DFT results

According to GGA-PBEsol, cubic Mg2AgAu (Fm-3m, no. 225) has a volume per atom of 17.4 Å³ per atom.
At the r²SCAN level, the Zr_Ti defect in L10 titanium monoaluminide (6.25% Zr substitution) shows a density of states N(E) averaged over approximately EF ± 0.4 eV of 0.786 states/eV per atom.
At the HSE06@PBE level, a (0 1 0)-oriented surface of monoclinic AlBN2 (Cm, no. 8) (4.0 Å thick) shows an electron affinity (EA) of 3.24 eV.
According to GGA-PBE, Ge substituting for Ga in InGaO3 (R32) (25% Ge) has an a of 5.386 angstrom, a lattice constant c of 14.16 angstrom, a mean dopant-site bond length (CN = 6) of 2.002 angstrom and a lattice volume change on a per-atom basis of 1.806 %.